First-principles data

Pr3IrTe2 in C2/m by r2SCAN -> formation energy -1.38 eV per atom
CsMgBi in Pnma by r²SCAN+rVV10 -> formation energy -0.54 eV per atom
V2PTe2 in R-3m by r²SCAN+rVV10 -> formation energy -0.60 eV per atom
La5Al3Ti3O18 in C2/m by HSE06 -> formation energy -3.42 eV per atom